1. HfPd$_6$Al intermetallic (P4/mmm): r2SCAN meta-GGA G 73.9 GPa, Young modulus 196 GPa, Poisson coefficient 0.33, mass per unit volume 11.6 g/cm^3, hydrostatic bulk modulus 187 GPa, A^U 0.90
2. Sr$_3$Zr$_2$Nb$_2$O$_{12}$ (strontium zirconium niobium oxide) (R-3m): r2SCAN meta-GGA G 97.9 GPa, Young modulus 249 GPa, Poisson coefficient 0.27, mass per unit volume 5.13 g/cm^3, hydrostatic bulk modulus 180 GPa, A^U 0.53